(101) surface of α-cristobalite SiO2 with a single-silanol density of 4.9 nm⁻², surface O atom (bonded to Si, and to Si of the adsorbate; 0.4 Å below the adsorbate-free surface's top heavy atom) beside the adsorbed product of the step O-Si(nPr)Cl2* + H2O → O-Si(nPr)Cl(OH)* + HCl (earlier: Si(nPr)Cl3 binds at O-H and loses Cl as HCl), coverage 0.61 per nm² / HSE06 ΔSCF on r²SCAN+rVV10 geometries (remark: its lab check passed, but had no case like this; the product may have lower forms) / O 1s core-electron binding energy (CEBE) from the adsorbate-free substrate's vacuum level on a scale anchored to one measured line: 537.79 eV / O 1s CLS relative to the substrate component: -0.16 eV
hydroxylated monoclinic HfO2(-111), with 2.3 terminal OH, 2.3 bridging OH and 2.3 H2O per nm², surface O atom (bonded to H and 3 Hf; donating an H bond to O; 1.5 Å below the adsorbate-free surface's top heavy atom) beside reacted acetic acid (split into C2H3O2 (on Hf) and H (on O)), coverage 0.76 per nm² / HSE06 ΔSCF on r²SCAN+rVV10 geometries (remark: its lab check passed, but had no case like this; other products may be lower) / O 1s core-electron binding energy (CEBE) from the adsorbate-free substrate's vacuum level on a scale anchored to one measured line: 536.28 eV / O 1s CLS relative to the substrate component: 1.56 eV
hydroxylated α-Al2O3(0001), with 15.3 bridging OH per nm², surface O atom (bonded to H and 2 Al, and to In of the adsorbate; donating 2 H bonds to O; 0.1 Å above the adsorbate-free surface's top heavy atom) beside intact adsorbed InEt3, coverage 0.73 per nm² / r²SCAN ΔSCF on r²SCAN+rVV10 geometries (remark: its lab check passed, but had no case like this) / O 1s core-electron binding energy (CEBE) from the adsorbate-free substrate's vacuum level on a scale anchored to one measured line: 535.80 eV / O 1s CLS relative to the substrate component: 1.56 eV / initial-state contribution to the O 1s core-level shift relative to the substrate peak: 1.32 eV / core-hole screening contribution to the O 1s BE shift relative to the substrate signal: 0.24 eV